Computed values

| compound | space group | system | functional | calculated band gap [eV] | experiment |
|---|---|---|---|---|---|
| ScYAlN3 | P3m1 | (11-20) surface, 9.5 Å film | LDA | 0.9 | - |
| Ga5AlPN5 | Cm | - | PBE | 0.0 | - |
| ordered KAl0.5In0.5Te2 | I-42m | - | GW (G0W0 from PBE) | 2.2 | - |
| ZnMg2S3 | P-3m1 | (11-20) facet, 7.3 Å thin film | HSE06@PBE | 2.7 | - |
| NiRu3 | Pmmm | - | PBEsol | 0.0 | - |
| Si2GeO6 | C222 | - | HSE06+D3(BJ) | 6.5 | - |
| MgLiAs | P4/nmm | (100) facet, 7.9 Å thin film | HSE06 | 0.7 | - |
| ZrHf2S6 | P-31m | sheet, 2-layer | PBE+D3(BJ) | 1.1 | - |
| hexagonal WSi2 | P6222 | (0001) surface, 11.1 Å film | r2SCAN | 0.0 | WSi2 (hexagonal, P6222): band gap = 0.4 eV (film, from temperature dependence of resistivity, resistivity versus temperature) |
| ordered MgS0.5Se0.5 | R-3m | (11-20) facet, 9.4 Å thin film | HSE06@PBE | 2.1 | - |
| ordered Hf0.5Zr0.5O2 | P2_1 | - | PBEsol | 3.7 | - |
| L10 FeNi | - | (110) facet, 7.0 Å thin film | PBE | 0.0 | - |